{"formula": "InGaZnO4 (amorphous, low density, 4.75 g/cm³)", "case": "O atom (bonded to 2 In and 1 Zn at 2.00 to 2.09 Å), melt-quench model no. 6, without defects", "xc": "LAK on r²SCAN geometries", "remark": "such values missed their lab check; a learned potential made the glass", "quadrupole coupling C_Q of ¹⁷O [MHz]": 4.38}
{"formula": "amorphous In-Ga-Zn oxide (In:Ga:Zn = 5:1:6)", "case": "O atom (bonded to 1 In and 3 Zn at 1.93 to 2.11 Å), defect-free, quenched sample 3", "xc": "r²SCAN", "remark": "such values missed their lab check; a learned potential made the glass", "quadrupole coupling C_Q of ¹⁷O [MHz]": 0.94, "field-gradient asymmetry η": 0.85}
{"formula": "amorphous multicomponent oxide with In, Ga and Zn cations in a mole ratio of 1:1:2", "case": "O atom (bonded to 2 In, 1 Ga and 1 Zn; 2.96 Å from the defect) at an O vacancy holding one H (charge +1; as H on metal; the missing O was bonded to 1 Ga and 2 Zn; nearest metals Zn at 1.7 Å, Zn at 1.8 Å, Ga at 2.6 Å, Zn at 3.1 Å and Ga at 3.2 Å)", "xc": "r²SCAN", "remark": "such values missed their lab check; a learned potential made the glass", "quadrupole coupling C_Q of ¹⁷O [MHz]": 4.38, "field-gradient asymmetry η": 0.39}